Crystal & Symmetry & Method & Bulk modulus B$_{0}$ [GPa] \\
\hline
GaKCs$_{3}$I$_{5}$ & No. 1 & DFT (r2SCAN) & 8 \\
AgCuCdGeS4 & I-4 & PET-MAD-S 1.6 (machine-learned potential) & 64 \\
Ba$_{4}$B$_{2}$O$_{6}$BrCl & No. 156 & DFT (PBEsol) & 50 \\
In4P2AsSb & P-42m & DFT (PBEsol) & 56 \\